We ran WC on fcc scandium and found that its near-Fermi-level density of states (DOS, window half-width ≈ 0.4 eV) is 1.792 states/eV per atom.

We ran r2SCAN+rVV10 on TaMo3S7Te (Cm) and found that its near-Fermi-level density of states (DOS, window half-width ≈ 0.4 eV) is 0.231 states/eV per atom.

When W3ZrS4Se4 (P-6m2) (+2.4% biaxial strain in the (0001) plane, other dimensions held) is calculated with DFT (PBEsol), the near-Fermi-level density of states (DOS, window half-width ≈ 0.4 eV) is 0.190 states/eV per atom.

When SrRuO3 (Pnma) (+2.4% biaxial strain in the (100) plane) is calculated with DFT (PBEsol), the near-Fermi-level density of states (DOS, window half-width ≈ 0.4 eV) is 0.841 states/eV per atom, the E_strained − E_unstrained is 10.03 meV atom⁻¹ and the average in-plane normal stress (+ tensile, − compressive) is 5.889 GPa.

We ran DFT (PBE) on ScBP2 (Amm2) (on the lattice of ScBAs2) and found that its near-Fermi-level density of states (DOS, window half-width ≈ 0.4 eV) is 0.263 states/eV per atom.

We ran PW91 on SnGe2 (P3m1) and found that its near-Fermi-level density of states (DOS, window half-width ≈ 0.4 eV) is 0.114 states/eV per atom.

We ran DFT (PBE) on Ta5CrN6 (P-31m) and found that its near-Fermi-level density of states (DOS, window half-width ≈ 0.4 eV) is 0.359 states/eV per atom.

We ran DFT (PBE) on AgFeGa4Se8 (C2) (+6.75% shear strain between [010] and [100]) and found that its near-Fermi-level density of states (DOS, window half-width ≈ 0.4 eV) is 0.361 states/eV per atom, its near-E_F spin polarization is -6.12 %, its largest local magnetic moment (spin contribution) is 3.216 μB, its E_strained − E_unstrained is 7.848 meV atom⁻¹ and its shear stress is 1.491 GPa.